First-principles data

* Y2Ni2Ga (Immm), r2SCAN structure, axes a < b < c: LAK + Boltzmann transport with a constant mean free path (remark: the same calculation in r2SCAN missed its lab check; so anisotropic that a polycrystal's value can lie far from the mean) 295 K Hall concentration (unsigned, from the mean Hall coefficient) 2.44 ×10²² cm⁻³, 295 K Hall mobility per nm of MFP 1.72 cm² V⁻¹ s⁻¹
* bond scission in Si3H8* yielding SiH3SiH2SiH2* + H* on Si-terminated CoSi2(111) after adsorption of an additional 16.1 Si atoms nm⁻², A = 1.12 nm²: RPBE//rev-vdW-DF2 (remark: the clean surface's value is doubtful) ΔΔE_TS (covered − clean, each vs. gas phase) 0.35 eV
* Si(100)-(2×1), with one H on each dimer atom, reaction Si-H* + MoCl5 → Si-MoCl4* + HCl, 1.18 nm² cell, gas at 10 Pa: transition-state theory on rev-vdW-DF2//r2SCAN+rVV10 (remark: this method missed its lab check on sticking probabilities; with estimated vibrations) common logarithm of the net per-site reaction rate in s⁻¹ at 150 °C, competition from other reactions ignored -0.8, common logarithm of the net per-site reaction rate in s⁻¹ at 250 °C, competition from other reactions ignored -0.7, common logarithm of the net per-site reaction rate in s⁻¹ at 350 °C, competition from other reactions ignored -0.6, common logarithm of the net per-site reaction rate in s⁻¹ at 450 °C, competition from other reactions ignored -0.5
* the gas-phase dissociative electron attachment e⁻ + WO2(OH)(OtBu) → WO2(OtBu) + OH⁻: r2SCAN-D4//ωB97X-D3(BJ) (remark: not checked against measurements) thermodynamic threshold energy at 0 K 3.50 eV
* Ru(0001)-(2×2) with 0.25 ML of O in hcp sites, surface Ru atom (bonded to O and 9 Ru, and to In of the adsorbate; 1.2 Å below the adsorbate-free surface's top heavy atom; one of 3 alike) beside intact adsorbed InCl3, areal coverage of 0.99 per square nanometer: RPBE ΔSCF on r2SCAN+rVV10 geometries (remark: its lab check passed, but had no case like this; partly dissociated, with a bond stretched by over 18%; at best metastable, as a reacted form is lower) BE(Ru 3d5/2) relative to the Fermi edge with single-line experimental calibration 279.99 eV, Ru 3d5/2 core-level shift with respect to the substrate line 0.00 eV
* displacement of 2 H2O from [Zn(H2O)6]²⁺(aq) by C6H4NO2⁻(aq) to form [Zn(C6H4NO2)(H2O)4]⁺(aq), ligand, in any protonation state: picolinate: r2SCAN-D4/SMD//B3LYP-D4 with 12 explicit outer waters (remark: the same calculation in ωB97M-V/SMD missed its lab check; the method's mean absolute error on like measurements is 1.9 log units) log10 K_assoc at T = 25 °C 7.4
* Y interstitial in hydrogenated amorphous silicon nitride (a-SiN:H, 20 at.% H), charge q = +1, EF − E_VBM = Eg/2, mean of the per-cell minimum-energy sites: PBEsol on r2SCAN geometries (remark: not checked against measurements; the glass is a bond-switching model) solution energy with respect to elemental bulk Y -2.10 eV, dissolution energy with respect to a free Y atom -6.71 eV
* a free-standing (11-20) film of 10 cation layers cut from wurtzite (P63mc) AlN, with 3 HF taken up on each face per 27 Å² cell: r2SCAN+rVV10 (remark: not checked against measurements) surface energy (mean of both faces, relative to the crystal and free HF at 0 K) -1.9 J/m^2, energy above the bulk hexagonal wurtzite phase (P63mc) plus free HF at 0 K -322.4 meV per cation, [E(slab + n HF) − E(bare slab) − n E(HF)]/n -2.598 eV
* gas-phase dissociative ionization e⁻ + BHMe → BMe + H⁺ + 2 e⁻: B2GP-PLYP-D3(BJ)//ωB97X-D3(BJ) (remark: not checked against measurements) thermodynamic threshold energy at 0 K 16.78 eV
* gas-phase reaction NbF4(NEt2) → NbF4 + NEt2: ωB97M-V//PBE0-D3(BJ) (remark: not checked against measurements) bond-breaking enthalpy at 298 K 291.8 kJ/mol, Gibbs free energy change of the reaction at 298 K and 1 bar 235 kJ/mol, Gibbs free energy change of the reaction at 500 K and 1 bar 194 kJ/mol, Gibbs free energy change of the reaction at 700 K and 1 bar 154 kJ/mol
* second intermediate in the aqueous cleavage of the Si-N bond of Si(OH)3-NHSiH3 (a cluster model of silicon nitride) by F⁻, 1 further explicit water, etchant at 1 mol/L, associative path; at this point: adduct: B3LYP-D4/C-PCM r(Si–N_leaving) 2.002 angstrom, new-bond length d(Si–F) 1.718 angstrom, bond angle between the newly attached and departing groups 176 degrees
* junction of two C11b WSi2(110) leads separated by 7 atomic planes of N-terminated NaCl-type TaN(111), films in order from the bottom, supercell of 3/7/3 surface cells, strained ≤ 3.4% to match, close-packed rows of each film at 19° then 19° to those of the film below: LAK + Landauer transport (remark: the same calculation in r2SCAN missed its lab check on sharp joins of pure metals; an idealized interface; a layer is distorted or partly rebuilt; sensitive to the cell, as the crystal has few channels; a lower structure may exist) specific resistance (resistance × area) 40.5 fΩ m², mean electron reflection probability 84.1 %, G/A (Landauer) 0.02075 ×10¹⁵ S/m²
* otherwise H-covered Si(001)-2×1, with one P atom in the nearest like top site that isn't bonded to the site, reaction SiHCl3(g) → SiHCl2* + Cl* (dissociative adsorption) at the two atoms of one dimer (bare Si and bare Si), no H on P, 2.36 nm² cell: transition-state theory on r2SCAN+rVV10 (remark: this method missed its lab check on barriers) log10 of the rate constant in s⁻¹ from the adsorbed state at 800 °C 11.0, log10 of the rate constant in s⁻¹ from the adsorbed state at 1000 °C 11.1
* hexagonal CaPt2 (P63/mmc, No. 194), r²SCAN geometry: r2SCAN + spin-orbit coupling ⟨vF⟩ 3.46 ×10⁵ m/s
* a-SiO2 (4.1 OH/nm²), reaction O-H* + HfCl4 → O-HfCl3* + HCl at a full inhibitor layer of CF3COOH (bound by CF3COOH + OH* → C2O2F3* + H2O; 3.4 per nm²), supercell area 1.45 nm², p_gas = 10 Pa: transition-state theory on optB88-vdW//r2SCAN+rVV10 (remark: not checked against measurements; one patch of a glass that a learned potential made; the slab has a lower form; with estimated vibrations) activation energy for reaction out of the adsorbed state from the Arrhenius equation at 250 °C 1.24 eV, log10 of the forward rate constant from the adsorbed state (s⁻¹) at 250 °C 1.2, log10 of the reverse rate constant in s⁻¹ at 250 °C 12.4, decadic logarithm of the reaction probability per incident molecule at 250 °C -9.6
* surface reaction CH2CCHC(CH2)O* → CH2CCHCCH2* + O* on the Si-terminated PtSi(011) surface (axes b < a < c): RPBE//rev-vdW-DF2 (remark: not checked against measurements; the surface itself rearranges) energy of reaction with all species adsorbed separately 0.57 eV